Calculated properties

Crystal, Symmetry, System, Method, Remark, Result
α-AlF3(01-12) at its sixfold site, -, "reaction Al* + 3 F* + H(Me2amd)(g) → Al vacancy + AlF2(Me2amd)(g) + HF(g) (Me2amd = N,N'-dimethylacetamidinate) at a top Al atom (originally bonded to 6 F), 1.92 nm² cell", HSE06-D3(BJ)//r2SCAN+rVV10, r2SCAN+rVV10 missed its lab check on which materials etch, ΔE_rxn per atom removed (overall reaction) 4.82 eV
gaseous GaMe2(OMe), -, name: methoxodimethylgallium, G0W0@ωB97X-D3(BJ)//ωB97X-D3(BJ), not checked against measurements, "negative of the energy of occupied level 2 relative to vacuum, counted from the highest, degenerate levels grouped 10.1 eV; negative of the energy of occupied level 3 relative to vacuum, counted from the highest, degenerate levels grouped 10.6 eV; negative of the energy of occupied level 4 relative to vacuum, counted from the highest, degenerate levels grouped 12.7 eV; negative of the energy of occupied level 5 relative to vacuum, counted from the highest, degenerate levels grouped 14.1 eV; negative of the energy of occupied level 6 relative to vacuum, counted from the highest, degenerate levels grouped 14.7 eV; negative of the energy of occupied level 7 relative to vacuum, counted from the highest, degenerate levels grouped 15.0 eV"
the reaction Ni(Me-amd)2* → Ni(CH3NC(CH3)NCH2)(Me-amd)* + H* on Ni/Si-terminated NiSi(111) precovered with 3.9 CH3 per nm², -, "1.54 nm² cell, Me-amd: N,N'-dimethylacetamidinate", RPBE//rev-vdW-DF2, "the layer rearranges into a higher form than its reference, and a lower one may exist", "Ea from the adsorbed reactant 1.12 eV; ETS − E(gas-phase reactant) 1.04 eV; transition-state destabilisation relative to the clean surface, both energies referenced to the gas (positive = less stable) 2.00 eV"
unmodified aluminum (111), -, "ordered monolayer of the alkyne C6H10 (R-C≡CH → RCC* + ½ H2, R = butyl)", BEEF-vdW on rev-vdW-DF2 geometries, this kind of calculation missed its lab check, "surface density that minimises the energy per adsorbed molecule (3.63, 4.15 and 4.84 compared) 3.63 molecules/nm²"
rutile germanium oxide, No. 136, B replacing O, G0W0 from r2SCAN + r2SCAN relaxation energies, an unsure finite-size correction; the host's gap may be too narrow; the carriers probably lie mostly on the host's atoms; not converged with the cell's size; not checked against measurements, (5+/3+) transition level above the valence band 1.92 eV
baddeleyite-type hafnium dioxide, -, "pair made of Y replacing Hf and Zr replacing Hf, charge -1, atom: Y with 7 O at 2.17 to 2.35 Å, part of the defect", PBEsol ΔSCF on r2SCAN geometries, "such values missed their lab check, which had only other elements", Y 3d XPS chemical shift vs. Y on the Hf site (q = -1) 0.03 eV
"initially bare Ge(100), with buckled dimers (p(2×2)), then modified (added F: 9.4 per nm²)", -, "recoil ejection of GeF from the surface, kick along the outward normal to the group GeF as a whole, which has 2 Ge-Ge and 2 Ge-F bonds to the surface and whose Ge lies 1.73 Å below the highest atom, 1.28 nm² cell at 0 K, one trajectory after a recoil of 5.927 eV", r2SCAN molecular dynamics, -, height gain of the GeF after 15.57 fs 0.53 Å; height gain of the GeF after 32.73 fs 1.04 Å; height gain of the GeF after 52.3 fs 1.53 Å; height gain of the GeF after 75.19 fs 2.06 Å; height gain of the GeF after 98.07 fs 2.56 Å; height gain of the GeF after 120.95 fs 3.01 Å
amorphous In-Zn oxide (In:Zn = 5:1), -, "In atom (neighbours O at 2.04, 2.11, 2.31 and 2.39 Å; H at 1.78 Å; nearest metal In at 3.23 Å; 1.78 Å from the defect) at an O vacancy holding one H (charge +1; as H on metal; the missing O was bonded to 3 In; nearest metals In at 2.1 Å, In at 2.3 Å, In at 2.4 Å, Zn at 3.1 Å and In at 3.8 Å)", r2SCAN ΔSCF, "not checked against measurements; a learned potential made the glass; without the cell's charged background, about 0.2 eV higher per unit of positive charge", In 3d XPS binding energy shift vs. the mean over In atoms in the defect-free film 0.45 eV